Relaxed structures from a DFT study of these cases:
- Ag on Ti's site in TiC (Fm-3m)
- Ag on C's site in TiC (Fm-3m)
- interstitial Ag in TiC (Fm-3m)
- an added Ag atom in TiC (Fm-3m)
- dissolved Ag in TiC (Fm-3m)
- Ag migration by the interstitial mechanism in TiC (Fm-3m)
- Ag migration by the vacancy mechanism in TiC (Fm-3m)
- a neutral C vacancy in TiC (Fm-3m)

They can include metastable forms and reference structures, such as a clean host or a free molecule. Learned potentials proposed many of the starting structures, and made any amorphous part.

The perfect supercell (64 C and 64 Ti atoms), relaxed in r2SCAN:
128
Lattice="0 8.6553 8.6553 8.6553 0 8.6553 8.6553 8.6553 0" pbc="T T T"
C 2.16 2.164 2.163
Ti 4.324 2.164 2.163
C 4.324 4.327 2.163
Ti 6.488 4.327 2.163
C 6.488 6.491 2.163
Ti 8.652 6.491 2.163
C 8.651 8.655 2.163
Ti 10.815 8.655 2.163
C 4.324 2.164 4.327
Ti 6.488 2.164 4.327
C 2.16 4.327 4.327
Ti 4.324 4.327 4.327
C 6.488 4.327 4.327
Ti 8.651 4.327 4.327
C 4.324 6.491 4.327
Ti 6.487 6.491 4.327
C 8.651 6.491 4.327
Ti 10.815 6.491 4.327
C 6.488 8.655 4.327
Ti 8.651 8.655 4.327
C 10.815 8.655 4.327
Ti 12.979 8.655 4.327
C 8.651 10.819 4.327
Ti 10.815 10.819 4.327
C 6.488 2.164 6.491
Ti 8.652 2.163 6.491
C 4.324 4.327 6.491
Ti 6.488 4.327 6.491
C 8.652 4.327 6.491
Ti 10.815 4.327 6.491
C 2.16 6.491 6.491
Ti 4.324 6.491 6.491
C 6.487 6.491 6.491
Ti 8.652 6.491 6.491
C 10.815 6.491 6.491
Ti 12.979 6.491 6.491
C 4.324 8.655 6.491
Ti 6.487 8.655 6.491
C 8.651 8.655 6.491
Ti 10.815 8.655 6.491
C 12.979 8.655 6.491
Ti 15.143 8.655 6.491
C 6.488 10.819 6.491
Ti 8.651 10.819 6.491
C 10.815 10.819 6.491
Ti 12.979 10.819 6.491
C 8.651 12.983 6.491
Ti 10.815 12.983 6.491
C 8.651 2.164 8.655
Ti 10.815 2.164 8.655
C 6.488 4.327 8.655
Ti 8.652 4.327 8.655
C 10.815 4.327 8.655
Ti 12.979 4.327 8.654
C 4.324 6.491 8.655
Ti 6.488 6.491 8.655
C 8.652 6.491 8.655
Ti 10.816 6.491 8.655
C 12.979 6.491 8.655
Ti 15.143 6.491 8.655
C 2.16 8.655 8.655
Ti 4.324 8.655 8.654
C 6.488 8.655 8.655
Ti 8.651 8.655 8.655
C 10.815 8.655 8.655
Ti 12.979 8.655 8.655
C 15.143 8.655 8.655
Ti 17.307 8.655 8.654
C 4.324 10.819 8.655
Ti 6.488 10.819 8.655
C 8.651 10.819 8.655
Ti 10.815 10.819 8.655
C 12.979 10.819 8.655
Ti 15.143 10.819 8.655
C 6.488 12.983 8.655
Ti 8.651 12.983 8.654
C 10.815 12.983 8.655
Ti 12.979 12.983 8.654
C 8.651 15.147 8.655
Ti 10.815 15.147 8.655
C 8.651 4.327 10.818
Ti 10.815 4.327 10.818
C 6.488 6.491 10.818
Ti 8.652 6.491 10.818
C 10.815 6.491 10.818
Ti 12.979 6.491 10.818
C 4.324 8.655 10.818
Ti 6.488 8.655 10.818
C 8.652 8.655 10.818
Ti 10.815 8.655 10.818
C 12.979 8.655 10.818
Ti 15.143 8.655 10.818
C 6.488 10.819 10.818
Ti 8.652 10.819 10.818
C 10.815 10.819 10.818
Ti 12.979 10.819 10.818
C 15.143 10.819 10.818
Ti 17.307 10.819 10.818
C 8.652 12.983 10.818
Ti 10.815 12.983 10.818
C 12.979 12.983 10.818
Ti 15.143 12.983 10.818
C 10.815 15.146 10.818
Ti 12.979 15.147 10.818
C 8.651 6.491 12.982
Ti 10.815 6.491 12.982
C 6.488 8.655 12.982
Ti 8.652 8.655 12.982
C 10.815 8.655 12.982
Ti 12.979 8.655 12.982
C 8.651 10.819 12.982
Ti 10.815 10.819 12.982
C 12.979 10.819 12.982
Ti 15.143 10.819 12.982
C 10.815 12.983 12.982
Ti 12.979 12.983 12.982
C 15.143 12.983 12.982
Ti 17.307 12.983 12.982
C 12.979 15.146 12.982
Ti 15.143 15.147 12.982
C 8.651 8.655 15.146
Ti 10.815 8.655 15.146
C 10.815 10.819 15.146
Ti 12.979 10.819 15.146
C 12.979 12.983 15.146
Ti 15.143 12.983 15.146
C 15.143 15.147 15.146
Ti 17.307 15.146 15.146
